Calculated properties

crystal & case & functional & remark & vertical (-2 → -1) level relative to the valence band maximum of 4H-SiC [eV] & relaxation energy after the vertical transition from charge -2 to -1 [eV] & mass-weighted distortion ΔQ (-1/-2) [amu^½ Å] \\
\hline
C-on-Si substitution near the interface of a nitrided SiO2 layer on 4H-SiC(11-20) & in 4H-SiC, 3.7 Å from interface 1, site coordinated by 4 C & HSE06 hybrid DFT & one site in one model; one charge is only metastable; this method missed its lab check & 2.56 & 0.84 & 1.4 \\